First-principles data

Co adatom on Si-terminated fluorite CoSi2(311), ideal cut, lowest-energy termination by r²SCAN (remark: not checked against measurements; its lowest form is Si vacancy plus Si adatom plus Co adatom; a lower path may exist; this ideal face wouldn't be stable in equilibrium) -> modulus of the imaginary normal-mode frequency at the saddle-point configuration, across [0-11] 3.2 THz
the Pd vacancy on Pd/Si-terminated Fe2P-type Pd2Si(10-10), ideal cut, lowest-energy termination by r²SCAN (remark: not checked against measurements; a lower path may exist; the crystal distorts easily, so it may depend on the cell) -> modulus of the imaginary normal-mode frequency at the saddle-point configuration, across [001] 1.9 THz